Simulation summary

1. rhombohedral La₂CaP (#166), (11-20)-oriented surface, 4.0 Å thin film: r²SCAN density of states N(E) averaged over approximately EF ± 0.2 eV 1.450 states/eV per atom
2. RbLiSnCl6 (P312): r²SCAN average electron effective mass 1.12 mₑ
3. ordered GaTe₀.₅S₀.₅, neutral Ga antisite on the S site in a sheet, 48-atom cell, μi = μi(pure element): r²SCAN+SOC (remark: doubtful: it includes the strain energy of another functional's geometry) formation enthalpy 2.63 eV
4. 1T-ZrTe₂ (#164), Pt replacing Zr, substitution level 1/9: HSE (remark: doubtful: it includes the strain energy of another functional's geometry) ΔE_sub 2.70 eV